DFT (PBEsol) gives ordered Cd2Sn0.5Si0.5O4 (F-43m) a volume per atom of 13.0 Å3/atom.
DFT (LDA) gives the mercury manganese telluride HgMnTe2 (P-3m1) (remark: doubtful: it relaxed to a cell whose proportions differ from the given one's by over 8%) a magnetic moment per atom of 0.75 μB per atom.
DFT (PBE) predicts that the yttrium gallium indium arsenide Y2GaIn2As (Amm2) (P = 1.5 GPa) has a DOS within ~0.2 eV of EF of 0.353 states/eV per atom.
DFT (r2SCAN) gives InAl2PAs2 (I-4m2) (P = 1 GPa) a (V − V0)/V0 of -1.307 %.
revPBE predicts that ordered SbP1.5As0.5Al (Amm2) has a DOS within ~0.2 eV of EF of 0.372 states/eV per atom.
DFT (PBEsol) predicts that Si2CGe (P3m1) has a volume per atom of 15.1 Å3/atom.
PBE+D3(BJ) gives GeSSe (P3m1) a volume per atom of 20.8 Å3/atom.
DFT (PBEsol) predicts that the potassium manganese sulfide K2MnS2 (Ibam) (under uniaxial strain of +1.6% in the [100] direction, other dimensions fixed) has a me* of 4.00 mₑ.
hybrid DFT (HSE06) gives the lanthanum ruthenium aluminum oxide La2RuAlO6 (P4/mmm) a largest local spin magnetic moment μ_spin of 0.607 μ_B.
DFT (PBE) predicts that ordered Ga0.4Al0.6P0.4As0.6 (Cm) ((001)-plane biaxial strain: +1.2%) has a calculated direct gap Eg,dir of 1.431 eV.
PW91 predicts that Zn3SSeTe (P3m1) has a calculated bandgap of 0.31 eV.
DFT (PBE) predicts that ordered CoGe0.5Si0.5 (P4/mmm) has a volume per atom of 11.8 Å3/atom.
DFT (PBEsol) predicts that ordered Cd0.25Zn0.75S (Pm) has a mass density of 4.421 g/cm³, a mean nearest-neighbor separation of 2.340 Å, a length of lattice vector a of 6.342 Å, a lattice constant b of 3.851 Å, a cell parameter along the c axis of 6.717 Å and a β (conventional cell) of 90.10 degrees.
hybrid DFT (HSE06) predicts that manganite (HMnO2) (P = 4 GPa) has a calculated bandgap of 3.04 eV.
As measured, InGaZnO4 (R-3m) has a band gap of 3.5 eV (single crystal). HSEsol predicts that the indium gallium zinc oxide InGaZnO4 (R3m) has a calculated direct gap Eg,dir of 2.883 eV.
rev-vdW-DF2 gives InB5N3P3 (P-6m2) a volume per atom of 14.1 Å3/atom.
When SnTe (Fm-3m) is measured, the bulk modulus is 43.5 GPa (cubic, 300 K). DFT (PBEsol) gives rock-salt SnTe a bulk modulus B of 48 GPa.
PBE+U gives the iron cobalt molybdenum oxide Fe2CoMo3O12 (Cmm2) a length of lattice vector a of 6.522 Å, a lattice constant b of 6.639 Å and a cell parameter along the c axis of 9.328 Å.
MACE-MPA-0 (machine-learned potential) predicts that the europium barium titanium oxide EuBaTi2O6 (P4/mmm) has a modulus of rigidity (Hill average) of 95.62 GPa, an isotropic Young's modulus in the Voigt–Reuss–Hill (VRH) scheme of 242.7 GPa, an elastic modulus C11 of 296.3 GPa, an elastic modulus C12 of 119.0 GPa, an elastic modulus C13 of 109.8 GPa and an elastic modulus C33 of 306.1 GPa.
DFT (PBEsol) predicts that ordered Hf0.5Zr0.5O2 (C2/m) (with the lattice vectors of HfTiO4) has a calculated bandgap of 4.98 eV.
DFT (PBEsol) predicts that Zr2PbO3 (P-6m2) (at 6 GPa) has a volume per atom of 13.5 Å3/atom.
DFT (r2SCAN) gives the Ta-Mo compound TaMo (R-3m) a volume per atom of 16.7 Å3/atom.
DFT (PBE) gives the tin bismuth tantalum oxide Sn2BiTaO6 (R-3) (with the lattice vectors of Pb2BiTaO6) a calculated bandgap of 2.03 eV.
DFT (PBEsol) gives Cu3Te2Se (P-6m2) a volume per atom of 22.7 Å3/atom.